LuO6RuSr2 double perovskite by DFT (r2SCAN) -> electron DOS effective mass 1.9 m0, effective density of states in the conduction band at 300 K 6.3e+19 cm^-3, ΔE to next CB (same spin) 0.38 eV, hole mass 4.2 m0, valence-band density-of-states effective mass 5.8 m0, effective DOS Nv (T = 300 K) 3.5e+20 cm^-3
C2CoLiO6 (R-3) by r²SCAN+U -> electron DOS effective mass 18 m0, effective density of states in the conduction band at 300 K 1.9e+21 cm^-3, energy distance from the lowest conduction band to the next 0.09 eV, hole mass 3.1 m0, valence-band density-of-states effective mass 13 m0, effective DOS Nv (T = 300 K) 1.2e+21 cm^-3
O13Sc2Te5 (P-1) by r²SCAN+rVV10 -> electron DOS effective mass 1.7 m0, effective density of states in the conduction band at 300 K 5.7e+19 cm^-3, energy distance from the lowest conduction band to the next 0.18 eV, hole mass 2.4 m0, valence-band density-of-states effective mass 4.0 m0, effective DOS Nv (T = 300 K) 2e+20 cm^-3
Ca2Fe2O5 (Pbam) by r²SCAN+U -> electron DOS effective mass 1.7 m0, effective density of states in the conduction band at 300 K 5.5e+19 cm^-3, ΔE to next CB (same spin) 0.16 eV, hole mass 2.1 m0, valence-band density-of-states effective mass 9.2 m0, effective DOS Nv (T = 300 K) 7e+20 cm^-3